HSE06 predicts that S on the Bi site (SBi) in Bi₂In₄S₉ [P3̄c1, No. 165] (remark: further charges may be stable) has an ε(+1/-1) − Ev of 0.77 eV, an Ec − ε(+1/-1) of 1.18 eV, an ε(-1/-3) − Ev of 1.39 eV and an Ec − ε(-1/-3) of 0.56 eV.

r2SCAN gives a (112)-oriented surface of CsSbClF₃ [I4̄2m, No. 121] (terminated by half a plane of Cl over Cs, from the bulk band edges) a VBM depth below vacuum of 5.99 eV.